Formula & Space group & Case & Theory & Remark & Surface energy σ [J/m^2] \\
\hline
AgBO2 & I-42d & (110) surface, 8.2 Å film & revTPSS & doubtful: it includes the strain energy of another functional's geometry & 0.40 \\
GaIr$_{2}$Ti$_{8}$ & No. 12 & (110) face, 4.1 Å thick film & LDA & doubtful: it includes the strain energy of another functional's geometry & 2.52 \\
Ag$_{6}$Al & No. 148 & (0001) face, 11.6 Å thick film & EAM (force field) & - & 0.93 \\
Ir$_{3}$Se$_{2}$Te$_{4}$ & No. 12 & (110) face, 7.7 Å thick film & r2SCAN & - & 1.13 \\
Al$_{2}$Ga$_{3}$N$_{2}$Sb$_{3}$ & No. 8 & (010) face, 7.7 Å thick film & HSE06 & doubtful: it includes the strain energy of another functional's geometry & 0.05 \\
layered perovskite O$_{4}$RuSr$_{2}$ & No. 139 & (001) face, 12.7 Å thick film & vdW-DF-cx & doubtful: it includes the strain energy of another functional's geometry & 0.93 \\
Ga$_{2}$NTa$_{4}$ & No. 55 & (100) face, 7.2 Å thick film & PET-MAD-S 1.6 (machine-learned potential) & - & 2.63 \\
MoRh2Al & P4/mmm & (110) surface, 7.9 Å film & MACE-MPA-0 (machine-learned potential) & - & 2.28 \\
Ge$_{2}$LaNi & No. 63 & (001) face, 8.4 Å thick film & PET-OMat-S (machine-learned potential) & - & 1.04 \\
CuIr$_{2}$La$_{2}$ & No. 71 & (100) face, 4.3 Å thick film & PET-MAD-S 1.6 (machine-learned potential) & - & 1.10 \\
GeIrTi & No. 62 & (010) face, 7.9 Å thick film & PET-MAD-S 1.6 (machine-learned potential) & - & 2.14 \\
OsP$_{4}$Ru & No. 10 & (110) face, 12.6 Å thick film & HSEsol+SOC & doubtful: it includes the strain energy of another functional's geometry & 2.04 \\